First-principles data

## Lu3Au3Sb4 [I-43d], P substituting for Sb, 1 in 16
PBEsol results
substitution energy: 0.22 eV

## Zn4Hg2SeTe5 [P3m1, no. 156], point defect Sb_Zn (site 1 of 4), sublattice concentration 1/12
r2SCAN results
remark: doubtful
substitution energy: 2.70 eV